Calculated properties

We ran r²SCAN ΔSCF on r²SCAN+rVV10 geometries on a surface Ru atom (bonded to 6 Al and 4 Ru, and to Ta and Cl of the adsorbate; 0.1 Å above the adsorbate-free surface's top heavy atom; one of 2 alike) beside reacted TaCl5 (split into Cl4Ta (on Al and Ru) and Cl (on Al and Ru)) on pristine RuAl(110) (surface concentration Γ = 1.00 nm⁻²) (remark: its lab check passed, but had no case like this; its calibration, in a metal, may not carry over; other products may be lower) and found that its Ru 3d5/2 BE (vs. EF, one-point calibration to experiment) is 279.20 eV. When a surface Ru atom (bonded to O and 9 Ru, and to Si of the adsorbate; 1.0 Å below the adsorbate-free surface's top heavy atom; one of 2 alike) beside intact adsorbed SiH3 on Ru(0001) with one hcp-bound O atom per four top-layer Ru atoms (2×2 periodicity) (surface concentration Γ = 0.99 nm⁻²) is calculated with PBEsol ΔSCF on r²SCAN+rVV10 geometries (remark: its lab check passed, but had no case like this; at best metastable, as a reacted form is lower), the Ru 3d5/2 BE (vs. EF, one-point calibration to experiment) is 279.94 eV and the binding energy offset of the ruthenium 3d5/2 photoemission peak from the substrate's own peak is -0.05 eV.